First-principles data

compound & space group & case & method & remark & work function [eV] \\
\hline
Cu2YAs2(11-20) surface & P-3m1, No. 164 & 4.0 Å film & r²SCAN+SOC & - & 4.43 \\
NiVGe(001) surface & P21/m, No. 11 & 13.4 Å film & r2SCAN & - & 4.49 \\
SnNi2Sb(11-20) surface & P-6m2, No. 187 & 5.9 Å film & PBEsol & - & 4.52 \\
SnGa2Ca(100) surface & Pnma, No. 62 & 10.7 Å film & AM05 & - & 3.33 \\
LaRhGe2 & Cmcm & (001) surface, 4.3 Å film & HISS & - & 4.09 \\
Sn4Cu2Pd(10-11) surface & R-3m, No. 166 & 7.3 Å film & PBEsol & - & 4.25 \\
B3N2As(100) surface & I-4m2, No. 119 & 5.7 Å film & r2SCAN & doubtful & 3.86 \\
Al2Ir3Mo(110) surface & P4/mmm, No. 123 & 6.1 Å film & r2SCAN & - & 4.88 \\
Sn6Au3Ni2Pd(10-10) surface & P-3m1, No. 164 & 3.6 Å film & r2SCAN & - & 4.48 \\
IrSr2N2(001) surface & I4/mmm, No. 139 & 18.6 Å film & HSE06 & - & 1.35 \\
Nb2Se & - & (100) thin film, about 14 Å thick & PBEsol & - & 4.00 \\
ordered ZrS1.75Se0.25 & - & P_{S} defect (site 3 of 3) in a sheet, 1 in 21 & r2SCAN & doubtful & 6.64 \\
Ta3WMo & C2/m & (010) surface, 9.1 Å film & r2SCAN & - & 4.77 \\
CuCo2Sc4(0001) surface & R-3m, No. 166 & 7.0 Å film & r²SCAN+rVV10 & - & 2.91 \\
Y2GeAs & - & (010) thin film, about 11 Å thick (on the ordered crystal's own axes), with Lu for the outermost Y & PBEsol & - & 4.19 \\
Co9WTa2 & - & (0001) thin film, about 12 Å thick ({111} on the underlying cubic axes) & PBEsol & - & 5.08 \\
MgPb2SSe2 & Imm2 & (100) surface, 6.1 Å film & vdW-DF3-opt2 & - & 4.45 \\
Ni2Hf2Mg(100) surface & P4/mbm, No. 127 & 14.4 Å film & r²SCAN+rVV10 & - & 3.95 \\
SnCoIrSc(110) surface & F-43m, No. 216 & 8.9 Å film & mTASK & - & 3.50 \\
cobalt diselenide (CoSe2) & Fd-3m, No. 227 & (001) surface plane, 11.9 Å film & HSE06 & - & 5.68 \\
Ga3RhCa(100) surface & I4mm, No. 107 & 12.6 Å film & PBEsol & doubtful: the cell's symmetry or starting geometry may have kept it from a lower structure & 3.69 \\
TiHf3S3Se5 & - & N_{Se} defect (site 1 of 5) in a sheet, 1 in 15 & r²SCAN+D3(BJ) & doubtful & 6.24 \\
Au2Pd6Pt(100) surface & C2/m, No. 12 & 12.5 Å film & r2SCAN & - & 5.04 \\
dinickel boride (Ni2B) & Fm-3m, No. 225 & (311) surface plane, 8.7 Å film & OFR2 & - & 4.49 \\